DFT results

LiCaAlF₆ (No. 163) by r2SCAN → energy separation between the two highest valence bands 0.00 eV
C₈H₁₆Au₂N₈Zn (No. 12) by r²SCAN+rVV10 → energy separation between the two highest valence bands 0.32 eV